First-principles data

Q: What does r2SCAN + SOC give for electron carriers in Zr₄MgO₉ (space group C2/m, no. 12)?
A: The maximum PF/τ at 300 K is 3.4 ×10¹⁰ W/(m K² s), the maximum PF/τ at 600 K is 5.7 ×10¹⁰ W/(m K² s) and the maximum PF/τ at 900 K is 6.9 ×10¹⁰ W/(m K² s).

Task: estimate the r2SCAN + SOC result for electron carriers in TbKS₂ (space group R-3m, no. 166).
Answer: maximum PF/τ at 300 K 12 ×10¹⁰ W/(m K² s), maximum PF/τ at 600 K 34 ×10¹⁰ W/(m K² s) and maximum PF/τ at 900 K 62 ×10¹⁰ W/(m K² s)

Task: estimate the r2SCAN + SOC result for holes in LaCoAl4 (space group Pmma) (remark: The undoped crystal's own electrons and holes change the coefficient by 10 μV/K or more up to 10²⁰ per cm³ at 300 K, up to 10²¹ at 600 K and up to 10²¹ at 900 K, and the second set's often at heavier doping and lower temperature too. Those values, of which some even have their sign reversed, hang on the overlap, and on giving electrons and holes the same relaxation time. HSE06 gives these bands no gap).
Answer: maximum PF/τ at 300 K 1.5 ×10¹⁰ W/(m K² s), maximum PF/τ at 600 K 3.1 ×10¹⁰ W/(m K² s) and maximum PF/τ at 900 K 3.7 ×10¹⁰ W/(m K² s)

Task: estimate the r2SCAN + SOC result for positive charge carriers (holes) in Bi₃O₅ (space group P-1, no. 2) (remark: The undoped crystal's own electrons and holes change the coefficient by 10 μV/K or more up to 10¹⁸ per cm³ at 900 K, and the second set's often at heavier doping and lower temperature too. Those values hang on the gap, and on giving electrons and holes the same relaxation time. r2SCAN usually makes a gap too narrow. HSE06 gives these bands a gap of 2.10 eV).
Answer: maximum PF/τ at 300 K 12 ×10¹⁰ W/(m K² s), maximum PF/τ at 600 K 17 ×10¹⁰ W/(m K² s) and maximum PF/τ at 900 K 17 ×10¹⁰ W/(m K² s)

Q: What does r2SCAN + SOC give for positive charge carriers (holes) in MgCsI₃ (space group P6₃/mmc, no. 194)?
A: The maximum PF/τ at 300 K with a Seebeck coefficient of at least 100 μV/K in magnitude is 9.8 ×10¹⁰ W/(m K² s).

Q: What does r2SCAN + SOC give for electrons in AsS2 (space group P21)?
A: The maximum PF/τ at 300 K is 6.7 ×10¹⁰ W/(m K² s), the maximum PF/τ at 600 K is 19 ×10¹⁰ W/(m K² s) and the maximum PF/τ at 900 K is 29 ×10¹⁰ W/(m K² s).

Q: What does HSE06 + SOC give for electrons in Cs2KAl3F12 (space group R-3m)?
A: The maximum PF/τ at 300 K is 2.9 ×10¹⁰ W/(m K² s), the maximum PF/τ at 600 K is 8.2 ×10¹⁰ W/(m K² s) and the maximum PF/τ at 900 K is 15 ×10¹⁰ W/(m K² s).

Task: estimate the r2SCAN + SOC result for electrons in h-BN (space group P63/mmc).
Answer: maximum PF/τ at 300 K 6.4 ×10¹⁰ W/(m K² s), maximum PF/τ at 600 K 19 ×10¹⁰ W/(m K² s) and maximum PF/τ at 900 K 41 ×10¹⁰ W/(m K² s)